- N at the Σ9 (114)[1-10] symmetric tilt grain boundary in bcc Mo, one solute atom per 0.84 nm²: DFT (r2SCAN) (remark: not checked against measurements) free-surface segregation energy from an interstitial site in bulk Mo (negative if bound), solute left where the cleavage finds it -2.27 eV
- interfacial B in Mo(110)/bcc Ta(110) matched in a coincidence cell, 1 solute per 0.63 nm², 9:8 surface unit cell match, twist angle 19.5°, Ta strain 1.1% and 1.1%: DFT (r2SCAN) (remark: not checked against measurements; an idealized interface, with no sites tried inside the Ta; an atom of the conductor has entered the other material) free-surface segregation energy from an interstitial site in bulk Mo (negative if bound), solute on the Mo fracture surface -2.61 eV